Computed values

Crystal & System & Method & Remark & Core-electron binding energy shift ΔCEBE of O 1s from the O mean in the defect-free film [eV] \\
\hline
a-InGaZnO₄ obtained at a quenching rate of 270 K ps⁻¹ & O atom (neighbours Ga at 1.83 Å (which has 4 O), Zn at 2.07 Å (4 O), Zn at 2.07 Å (3 O), In at 2.14 Å (6 O); 3.06 Å from the defect) at an O vacancy (charge +2; the missing O was bonded to 1 In, 1 Ga and 1 Zn; nearest metals Zn at 2.1 Å, In at 2.5 Å, Ga at 3.0 Å, Ga at 3.1 Å and Ga at 3.5 Å) & r2SCAN ΔSCF & not checked against measurements; a learned potential made the glass; without the cell's charged background, about 0.2 eV higher per unit of positive charge & 0.52 \\